{"formula": "CoCuAl", "sg": "P21/m", "case": "neutral missing Co atom (V_Co), calculated in a cell of 24 atoms", "xc": "rMS-RPBEl", "density of states within about 0.4 eV of the Fermi energy [states/eV per atom]": 0.483, "electron spin polarization in an energy window around EF [%]": -39.05, "total magnetization of the cell [μB]": 11.01, "maximum local spin moment [μB]": 1.693}
{"formula": "Sc4AsSbBi2", "sg": "P2/m", "case": "Sn on the Sb site (Sn_Sb), sublattice concentration 1/4", "xc": "HSE06", "remark": "doubtful: it includes the strain energy of another functional's geometry", "substitutional energy [eV]": 1.27}
{"formula": "VCo2Ga3", "sg": "P4/mmm", "xc": "HSEsol", "density of states within about 0.4 eV of the Fermi energy [states/eV per atom]": 0.315}
{"formula": "SrMgIn3", "sg": "I-4m2", "case": "(100) surface, 9.3 Å film", "xc": "SCAN+rVV10", "remark": "doubtful: it includes the strain energy of another functional's geometry", "surface energy [J/m2]": 0.85}
{"formula": "TiTcCoSn(110) surface", "sg": "F-43m", "case": "8.7 Å slab", "xc": "AM05", "work function Φ [eV]": 4.11}
{"formula": "Cs2WOBr5", "sg": "I4mm", "xc": "r²SCAN", "volume per atom [Å3/atom]": 34.2}
{"formula": "K2NaCdF6(100) surface", "sg": "I4/m", "case": "9.0 Å slab", "xc": "PBEsol", "surface energy [J/m2]": 0.35}
{"formula": "Rb4RhO4", "sg": "C2/m", "xc": "SCAN", "calculated band-gap energy [eV]": 1.14}
{"formula": "scheelite CaWO4", "case": "Hf on the Ca site (Hf_Ca), dopant: Hf, 10%", "xc": "r²SCAN", "calculated max. energy gap near EF [eV]": 4.050, "calculated ε(lowest unoccupied) − ε(highest occupied) [eV]": 0.069}
{"formula": "Zr3Ir2NiZnAl2", "sg": "Amm2", "xc": "MACE-MPA-0 (machine-learned potential)", "ΔEf [eV atom⁻¹]": -0.77}
{"formula": "HfZr2Ir2Cu", "sg": "C2/m", "xc": "r²SCAN", "volume per atom [Å3/atom]": 17.5}
{"formula": "MoTe2", "sg": "P-6m2", "case": "ultrathin sheet, number of layers: 4", "xc": "LDA", "directional harmonic mean hole mass ⟨1/mh*⟩⁻¹ [m_e]": 0.664}